Calculated properties

CaHf2P3 (space group P63/mmc) by r²SCAN -> formation energy per atom -1.43 eV per atom
orthorhombic Na$_{3}$AlP$_{2}$ (space group Ibam) by r2SCAN+rVV10 -> formation energy per atom -0.65 eV per atom
tetragonal ordered Mg$_{0.2}$Hg$_{0.8}$Te (space group I$\bar{4}$) by r²SCAN -> formation energy per atom -0.36 eV per atom
Mg14AgAl (space group P4/mmm) by r²SCAN -> formation energy per atom 0.00 eV per atom
monoclinic Mg$_{3}$Al$_{9}$O$_{15}$N (space group Pm) by r²SCAN -> formation energy per atom -3.13 eV per atom
orthorhombic Li$_{3}$Ba$_{3}$In (space group Cmcm) by r²SCAN -> formation energy per atom -0.17 eV per atom
SrCoB (space group P4/nmm) by r²SCAN -> formation energy per atom -0.23 eV per atom
monoclinic Ag$_{2}$SiS$_{3}$ (space group P2$_{1}$/c) by r2SCAN+rVV10 -> formation energy per atom -0.46 eV per atom
orthorhombic Na$_{2}$CuSb (space group Cmcm) by r2SCAN+rVV10 -> formation energy per atom -0.35 eV per atom
orthorhombic Bi$_{3}$SnS$_{6}$ (space group Cmc2$_{1}$) by r2SCAN+rVV10 -> formation energy per atom -0.37 eV per atom
Sc3TaN4 (space group Cmmm) by r2SCAN+rVV10 -> formation energy per atom -2.08 eV per atom
monoclinic TlPb$_{2}$TaO$_{6}$ (space group C2/m) by HSE06 -> formation energy per atom -1.57 eV per atom
cubic La$_{32}$GeN$_{31}$ (space group Pm$\bar{3}$m) by r²SCAN -> formation energy per atom -1.46 eV per atom
rhombohedral Er$_{2}$AgAl$_{3}$ (space group R$\bar{3}$m) by r²SCAN -> formation energy per atom -0.51 eV per atom
tetragonal La$_{2}$MgBi$_{2}$ (space group I4/mmm) by r²SCAN -> formation energy per atom -0.97 eV per atom
orthorhombic gadolinium aluminate by HSE06 -> formation energy per atom -3.40 eV per atom [measured: formation enthalpy = -1785 kJ/mol (perovskite, 298 K)]
cubic ordered In$_{0.25}$Al$_{0.75}$Sb (space group P$\bar{4}$3m) by r²SCAN -> formation energy per atom -0.26 eV per atom
Ruddlesden-Popper Sr$_{3}$Fe$_{2}$O$_{7}$ by r2SCAN+U -> formation energy per atom -2.40 eV per atom
LaPdAs (space group P63/mmc) by r²SCAN -> formation energy per atom -1.40 eV per atom
luzonite-type In$_{0.25}$Ga$_{0.75}$As by r2SCAN+rVV10 -> formation energy per atom -0.40 eV per atom
orthorhombic Zr$_{2}$Co$_{2}$Ga (space group Immm) by r²SCAN -> formation energy per atom -0.39 eV per atom
Zn16Si16Sb31O (space group C2) by HSEsol -> formation energy per atom -0.04 eV per atom
tetragonal Sc$_{5}$Mo$_{2}$ (space group I4/mmm) by PBEsol -> formation energy per atom 0.03 eV per atom
Bi2CuO4 (space group P4/ncc) by PBEsol -> formation energy per atom -1.08 eV per atom